Calculated properties

Ca₂Au₉Zn₃ intermetallic in C222, No. 21 | r2SCAN | N_3d(E_F) of Ca in states/(eV·Ca atom): 0.33 | N_5d(E_F) of Au in states/(eV·Au atom): 0.054 | N_3d(E_F) of Zn in states/(eV·Zn atom): 0.006
RhCu₂ intermetallic in Cm, No. 8 | r2SCAN | N_4d(E_F) of Rh in states/(eV·Rh atom): 0.98 | N_3d(E_F) of Cu in states/(eV·Cu atom): 0.17